Task: estimate the HISS result for PtAuBi3 in P2_1/m.
Answer: near-Fermi-level density of states (DOS, window half-width ≈ 0.2 eV) 0.333 states/eV per atom

Q: What does PET-OMat-S (machine-learned potential) give for MgCeSn in I4/mmm (+3% biaxial strain in the (100) plane)?
A: The E_strain is 12.55 meV per atom and the ⟨σ∥⟩ (tension positive) is 2.223 GPa.

Q: What does PET-MAD-S 1.6 (machine-learned potential) give for TiAg2In4 in P4/mmm?
A: The mean atomic volume is 21.2 Å³ per atom.

Task: estimate the PET-OMAD-S (machine-learned potential) result for HgF2 in Fm-3m.
Answer: lowest optical-branch frequency at the BZ center (negative for an imaginary mode) 181.6 1/cm

Task: estimate the GGA-PBEsol result for Ag2B2SeTe3 in C2 (+3% biaxial strain in the (001) plane).
Answer: E_strain 9.728 meV per atom and ⟨σ∥⟩ (tension positive) 2.101 GPa

Q: What does PET-MAD-S 1.6+D3(BJ) (machine-learned potential) give for Rb4SSe in P4/mmm (+0.5% biaxial strain in the (001) plane)?
A: The lowest optical-branch frequency at the BZ center (negative for an imaginary mode) is 53.15 1/cm.

Task: estimate the PET-OMat-S (machine-learned potential) result for NbAl2 in P6/mmm.
Answer: lowest optical-branch frequency at the BZ center (negative for an imaginary mode) 104.5 1/cm

Q: What does GGA-PBEsol give for ZrNi2Ag3 in P6/mmm (on the lattice of ZrNi2Zn3)?
A: The near-Fermi-level density of states (DOS, window half-width ≈ 0.2 eV) is 0.562 states/eV per atom and the maximum local spin moment is 0.000 Bohr magnetons.

Task: estimate the SevenNet-0 (machine-learned potential) result for InGa3P3Sb in R3m (-0.5% biaxial strain in the (0001) plane).
Answer: E_strain 0.351 meV per atom and ⟨σ∥⟩ (tension positive) -0.478 GPa

Task: estimate the rVV10 result for MoSbBi in I4/mmm (at 4 GPa) (remark: doubtful).
Answer: near-Fermi-level density of states (DOS, window half-width ≈ 0.2 eV) 0.571 states/eV per atom

Q: What does r2SCANh give for Cs2Rb4OTe2 in C2/m?
A: The calculated energy gap is 2.49 eV.

Q: What does GGA-PBEsol give for Li2ScAlO4 in I-42m (remark: without LO-TO splitting)?
A: The ω_max(Γ) is 676 1/cm.

Task: estimate the SevenNet-0 (machine-learned potential) result for PdInO2 in R-3m.
Answer: mean atomic volume 15.0 Å³ per atom

Q: What does GGA-PBEsol give for PdTeSe in P2_1/m?
A: The mean atomic volume is 21.6 Å³ per atom.

Q: What does r²SCAN give for NiSnF6 in R-3 (-3% uniaxial strain along [0001]) (remark: without LO-TO splitting)?
A: The ω_max(Γ) is 618 1/cm.

Task: estimate the HSE06 result for Fe2Pd4CuPt in Cmmm.
Answer: mean atomic volume 14.2 Å³ per atom

Task: estimate the r²SCAN result for LaCoPoO6 in P312 (+1.5% biaxial strain in the (0001) plane).
Answer: εs 16.1

Task: estimate the PET-OMAD-S (machine-learned potential) result for AgCd2GaTe4 in I-42m (+1% biaxial strain in the (001) plane, other dimensions held).
Answer: lowest optical-branch frequency at the BZ center (negative for an imaginary mode) 40.42 1/cm

Task: estimate the r²SCAN result for Y3ScO6 in R-3 (+2% uniaxial strain along [11-20], other dimensions held).
Answer: calculated Eg (direct) 5.087 eV

Task: estimate the GGA-PBEsol result for ScPd5Al4 in P4/mmm.
Answer: resistivity ρ at 300 K 13.7 μΩ-cm

Task: estimate the HSE06 result for ZrVN in P3m1.
Answer: incompressibility 212 GPa

Q: What does LDA give for CaMgSn in Pnma?
A: The near-Fermi-level density of states (DOS, window half-width ≈ 0.4 eV) is 0.190 states/eV per atom.

Task: estimate the GGA-PBEsol result for Sr6Ag3AlSn2 in C2 (+2% uniaxial strain along [001]).
Answer: lowest optical-branch frequency at the BZ center (negative for an imaginary mode) 39.09 1/cm

Q: What does HSE06 give for LiBSiO4 in I-4?
A: The calculated energy gap is 8.59 eV.

Q: What does SevenNet-l3i5 (machine-learned potential) give for Ag2CdSnS2Se2 in Fmm2?
A: The incompressibility is 46 GPa.

Q: What does DD-r2SCANH give for ordered LiCl0.5Br0.5 in P-4m2 (at 0.5 GPa)?
A: The calculated Eg (direct) is 8.469 eV.

Q: What does HSE06 give for CaPtZn2 in P4/mmm?
A: The incompressibility is 71 GPa.

Task: estimate the LDA result for Mg4Pt2InAl in P-6m2.
Answer: formation energy per atom -0.64 eV/atom

Q: What does GGA-PBEsol give for MgScZn4 in Pmmm?
A: The near-Fermi-level density of states (DOS, window half-width ≈ 0.2 eV) is 0.448 states/eV per atom, the GH is 43.22 GPa, the isotropic Young's modulus in the Voigt–Reuss–Hill (VRH) scheme is 108.8 GPa, the ν (Hill average) is 0.259, the polycrystalline P-wave velocity is 4.888 km/s and the polycrystalline transverse sound velocity is 2.788 km/s.

Q: What does PET-OMAD-S (machine-learned potential) give for TaIrCu in Cmcm (remark: without LO-TO splitting)?
A: The ω_max(Γ) is 274 1/cm.

Q: What does GGA-PBEsol give for K2MgGeSe2S2 in C2?
A: The incompressibility is 25 GPa.

Q: What does r²SCAN give for Al7P2AsSb4 in R3m?
A: The mass per unit volume is 3.737 g/cc, the mean nearest-neighbour (NN) spacing is 2.500 angstrom, the unit-cell edge length a is 4.173 angstrom and the average distance from the Al site to its 4 nearest neighbors is 2.562 angstrom.